First-principles data

compound & space group & system & method & remark & result \\
\hline
MgVSiO5 & P1 & - & r2SCAN+U and HSE06 & - & largest squared electromechanical coupling factor for thickness-shear vibration 15.6 %; maximum e_31,f of a clamped film 1.82 C m⁻²; (e_31,f²/ε)_max 24.7 GPa \\
Ba₂Nb₂O₇ & Cmc2₁, No. 36 & calculated at 600 K & r2SCAN & - & cubic anharmonicity of the forces at classical thermal amplitudes as a percentage of the harmonic term 21; percentage share of four-phonon interactions in the scattering of heat-conducting phonons 17; percentage of lattice thermal conductivity from wave-like tunnelling 46 \\
ZnIn₂TeS₃ & P2/m, No. 10 & calculated at 600 K & r2SCAN+rVV10 & - & median v_g of heat-carrying phonons along the κ_max direction 1.6 km/s; median relaxation time of heat-carrying phonons along the highest-κ direction 13 ps \\
NaZr2(AsO4)3 & R-3c & at 300 K & r2SCAN & - & upper cut-off frequency enclosing 50% of the integrated spectral thermal conductivity κ(ω) 54 cm^-1; upper cut-off frequency enclosing 90% of the integrated spectral thermal conductivity κ(ω) 231 cm^-1 \\
Sr₂CaRhO₆ & P2₁/c, No. 14 & calculated at 300 K & r2SCAN & - & median heat-carrier MFP 28 nm; thermal-conductivity-weighted median phonon group velocity 3.0 km/s; thermal-conductivity-weighted median phonon lifetime 7.1 ps \\
ZnAl₄As₄Se & R3m, No. 160 & p-type carriers & HSE06+SOC & - & thermoelectric power (TEP) at 900 K with doping of 1e+18 per cubic centimetre 629 μV K⁻¹; thermoelectric power (TEP) at 900 K with doping of 1e+19 per cubic centimetre 432 μV K⁻¹; thermoelectric power (TEP) at 900 K with doping of 1e+20 per cubic centimetre 248 μV K⁻¹; thermoelectric power (TEP) at 900 K with doping of 1e+21 per cubic centimetre 113 μV K⁻¹ \\
CmTeCl & P4/nmm, No. 129 & - & r2SCAN+rVV10 & - & F_vib(50 K) 22 meV per atom; F_vib(100 K) 16 meV per atom; F_vib(200 K) -10 meV per atom; F_vib(298 K) -48 meV per atom; F_vib(600 K) -207 meV per atom; F_vib(1000 K) -478 meV per atom \\
copper(I) tetrabromoaluminate (CuAlBr₄) & P4̄2c, No. 112 & - & r2SCAN+rVV10 and r2SCAN & - & ⟨ħω_LO⟩ 24 meV \\
Cu₆SnO₈ & Fm3̄m, No. 225 & - & r2SCAN & without LO-TO splitting & highest phonon wavenumber at q = 0 (without LO–TO splitting) 596 cm^-1 \\
Pt2Se3S & P-3m1 & at 600 K & r2SCAN+rVV10 & - & cubic anharmonicity of the forces at classical thermal amplitudes as a percentage of the harmonic term 20; percentage share of four-phonon interactions in the scattering of heat-conducting phonons 9; percentage of lattice thermal conductivity from wave-like tunnelling 2 \\
Ga2V2O7 & C2/c & - & r2SCAN+U & - & formation energy per atom -2.26 eV per atom \\
BiTe₂ & C2/m, No. 12 & electrons in the conduction band & HSE06+SOC & - & maximum S²σ/τ at 300 K for abs(S) ≥ 100 μV/K 3.2 ×10¹⁰ W/(m K² s) \\